Simulation summary

amorphous SiO2 with 4.1 OH per nm², Mo(CO)6 adsorbed on a full inhibitor layer of 1,3-dimethylimidazol-2-ylidene (bound by IMe + H* → C5H9N2*; 0.7 per nm²), 1.45 nm² cell by transition-state theory on ωB97M-V//r2SCAN+rVV10 (remark: not checked against measurements; one patch of a glass that a learned potential made; the slab has a lower form; with estimated vibrations) → Arrhenius activation energy of molecular desorption (250 °C) 0.53 eV, log10 of the rate constant of molecular desorption in s⁻¹ (150 °C) 10.1, log10 of the rate constant of molecular desorption in s⁻¹ (250 °C) 11.3, log10 of the rate constant of molecular desorption in s⁻¹ (350 °C) 12.1